amorphous ternary oxide containing indium and zinc in a mole ratio of 1 to 3, Zn atom (bonded to 4 O; 3.29 Å from the defect) at an O vacancy holding one H (charge +1; as H on metal; the missing O was bonded to 1 In and 3 Zn; nearest metals Zn at 2.0 Å, Zn at 2.1 Å, In at 2.4 Å, Zn at 2.8 Å and Zn at 3.4 Å)
functional: r2SCAN
remark: not checked against measurements; a learned potential made the glass; without the cell's charged background, about 0.2 eV higher per unit of positive charge; with the core hole its sign may differ
initial-state Zn 1s binding-energy shift (relative to its element's mean in the defect-free film): -0.04 eV
initial-state Zn 1s binding-energy shift (relative to the same atom without the defect): 0.05 eV

amorphous ternary oxide containing gallium and zinc in a mole ratio of 1 to 5, Zn atom (bonded to 3 O; to 4 O without the defect; 3.44 Å from the defect) at interstitial H (charge -1; as H on metal; nearest metals Zn at 1.7 Å, Zn at 1.7 Å, Ga at 2.9 Å, Zn at 3.2 Å and Zn at 3.2 Å)
functional: r2SCAN
remark: not checked against measurements; a learned potential made the glass; usually not the lowest form at this charge; without the cell's charged background, about 0.2 eV higher per unit of positive charge; with the core hole its sign may differ
initial-state Zn 1s binding-energy shift (relative to its element's mean in the defect-free film): 0.39 eV
initial-state Zn 1s binding-energy shift (relative to the same atom without the defect): 0.04 eV

amorphous mixed oxide of indium, gallium and zinc in the atomic proportions 2:1:3, Zn atom (bonded to 4 O; 3.43 Å from the defect) at interstitial H (charge -1; as a hydroxyl; nearest metals Zn at 2.3 Å, In at 2.5 Å, Zn at 2.6 Å, In at 2.8 Å and In at 2.8 Å)
functional: r2SCAN
remark: not checked against measurements; a learned potential made the glass; it may ionize in a larger cell; metals trap two of the electrons, and in HSE06 such forms are almost never as stable as charge +1; without the cell's charged background, about 0.2 eV higher per unit of positive charge; with the core hole its sign may differ
initial-state Zn 1s binding-energy shift (relative to its element's mean in the defect-free film): -0.05 eV
initial-state Zn 1s binding-energy shift (relative to the same atom without the defect): 0.15 eV

amorphous ternary oxide containing gallium and zinc in a mole ratio of 2 to 1, Zn atom (bonded to 4 O; to 3 O without the defect; 3.71 Å from the defect) at an O vacancy (charge 0; the missing O was bonded to 2 Ga and 1 Zn; nearest metals Ga at 1.6 Å, Zn at 1.8 Å, Ga at 2.3 Å, Ga at 2.5 Å and Zn at 3.4 Å)
functional: r2SCAN
remark: not checked against measurements; a learned potential made the glass; with the core hole its sign may differ
initial-state Zn 1s binding-energy shift (relative to its element's mean in the defect-free film): 0.44 eV
initial-state Zn 1s binding-energy shift (relative to the same atom without the defect): -0.33 eV

amorphous ternary oxide containing indium and zinc in a mole ratio of 1 to 2, Zn atom (bonded to 4 O; 2.41 Å from the defect) at two interstitial H from a split H2 (charge 0; as one H on metal and a hydroxyl; the metals nearest to either H are Zn at 1.6 Å, Zn at 2.4 Å, Zn at 2.4 Å, Zn at 2.5 Å and In at 2.6 Å)
functional: r2SCAN
remark: not checked against measurements; a learned potential made the glass; with the core hole its sign may differ
initial-state Zn 1s binding-energy shift (relative to its element's mean in the defect-free film): 0.10 eV
initial-state Zn 1s binding-energy shift (relative to the same atom without the defect): 0.09 eV

amorphous ternary oxide containing gallium and zinc in a mole ratio of 1 to 1, Zn atom (bonded to 4 O; 2.42 Å from the defect) at an O vacancy holding one H (charge -1; as H on metal; the missing O was bonded to 2 Ga and 1 Zn; nearest metals Zn at 1.7 Å, Ga at 1.9 Å, Zn at 2.5 Å, Zn at 3.0 Å and Ga at 3.1 Å)
functional: r2SCAN
remark: not checked against measurements; a learned potential made the glass; metals trap two of the electrons; includes a lasting rearrangement of the glass; without the cell's charged background, about 0.2 eV higher per unit of positive charge; with the core hole its sign may differ
initial-state Zn 1s binding-energy shift (relative to its element's mean in the defect-free film): 0.22 eV
initial-state Zn 1s binding-energy shift (relative to the same atom without the defect): -0.21 eV

amorphous mixed oxide of indium, gallium and zinc in the atomic proportions 1:3:6, Zn atom (bonded to 4 O; 3.77 Å from the defect) at an O vacancy holding one H (charge +1; as H on metal; the missing O was bonded to 1 Ga and 3 Zn; nearest metals Ga at 1.7 Å, Zn at 2.0 Å, Zn at 2.1 Å, Zn at 2.6 Å and Zn at 3.4 Å)
functional: r2SCAN
remark: not checked against measurements; a learned potential made the glass; without the cell's charged background, about 0.2 eV higher per unit of positive charge; with the core hole its sign may differ
initial-state Zn 1s binding-energy shift (relative to its element's mean in the defect-free film): 0.12 eV
initial-state Zn 1s binding-energy shift (relative to the same atom without the defect): 0.10 eV

amorphous mixed oxide of indium, gallium and zinc in the atomic proportions 1:1:4, Zn atom (bonded to 4 O; 3.64 Å from the defect) (the higher in shift of 2 such) at interstitial H (charge -1; as a hydroxyl; nearest metals Ga at 2.4 Å, Ga at 2.6 Å, Ga at 2.6 Å, Zn at 2.7 Å and Zn at 2.8 Å)
functional: r2SCAN
remark: not checked against measurements; a learned potential made the glass; it may ionize in a larger cell; metals trap two of the electrons, and in HSE06 such forms are almost never as stable as charge +1; includes a lasting rearrangement of the glass; without the cell's charged background, about 0.2 eV higher per unit of positive charge; with the core hole its sign may differ
initial-state Zn 1s binding-energy shift (relative to its element's mean in the defect-free film): 0.86 eV
initial-state Zn 1s binding-energy shift (relative to the same atom without the defect): 0.44 eV

amorphous mixed oxide of indium, gallium and zinc in the atomic proportions 5:1:3, Zn atom (bonded to 4 O; 3.45 Å from the defect) at an O vacancy (charge 0; the missing O was bonded to 1 In, 1 Ga and 1 Zn; nearest metals Ga at 1.4 Å, Zn at 1.6 Å, In at 2.1 Å, Zn at 3.3 Å and Zn at 3.4 Å)
functional: r2SCAN
remark: not checked against measurements; a learned potential made the glass; with the core hole its sign may differ
initial-state Zn 1s binding-energy shift (relative to its element's mean in the defect-free film): 0.26 eV
initial-state Zn 1s binding-energy shift (relative to the same atom without the defect): -0.12 eV

amorphous ternary oxide containing indium and zinc in a mole ratio of 1 to 5, Zn atom (bonded to 4 O; 3.89 Å from the defect) at an O vacancy with one H 2.2 Å away (charge -1; as H on metal; the missing O was bonded to 4 Zn; the metals nearest to the vacant site are Zn at 1.6 Å, Zn at 1.6 Å, Zn at 1.9 Å, Zn at 2.3 Å and Zn at 3.4 Å)
functional: r2SCAN
remark: not checked against measurements; a learned potential made the glass; it may ionize in a larger cell; metals trap two of the electrons, and in HSE06 such forms are almost never as stable as charge +1; without the cell's charged background, about 0.2 eV higher per unit of positive charge; with the core hole its sign may differ
initial-state Zn 1s binding-energy shift (relative to its element's mean in the defect-free film): -0.07 eV
initial-state Zn 1s binding-energy shift (relative to the same atom without the defect): 0.02 eV

amorphous ternary oxide containing gallium and zinc in a mole ratio of 1 to 2, Zn atom (neighbours O at 1.94, 2.03, 2.04 and 2.47 Å; H at 1.60 Å; nearest metal Zn at 2.92 Å; 1.6 Å from the defect) at interstitial H (charge -1; as H on metal; nearest metals Zn at 1.6 Å, Zn at 2.0 Å, Zn at 2.4 Å, Ga at 2.5 Å and Ga at 2.9 Å)
functional: r2SCAN
remark: not checked against measurements; a learned potential made the glass; usually not the lowest form at this charge; includes a lasting rearrangement of the glass; without the cell's charged background, about 0.2 eV higher per unit of positive charge; with the core hole its sign may differ
initial-state Zn 1s binding-energy shift (relative to its element's mean in the defect-free film): 0.25 eV
initial-state Zn 1s binding-energy shift (relative to the same atom without the defect): 0.61 eV

amorphous mixed oxide of indium, gallium and zinc in the atomic proportions 1:4:1, Zn atom (bonded to 3 O and 1 H; to 4 O without the defect; 1.69 Å from the defect) at interstitial H (charge -1; as H on metal; nearest metals Zn at 1.7 Å, Zn at 1.7 Å, Ga at 2.6 Å, Ga at 3.1 Å and In at 3.3 Å)
functional: r2SCAN
remark: not checked against measurements; a learned potential made the glass; usually not the lowest form at this charge; without the cell's charged background, about 0.2 eV higher per unit of positive charge; with the core hole its sign may differ
initial-state Zn 1s binding-energy shift (relative to its element's mean in the defect-free film): 0.16 eV
initial-state Zn 1s binding-energy shift (relative to the same atom without the defect): -0.17 eV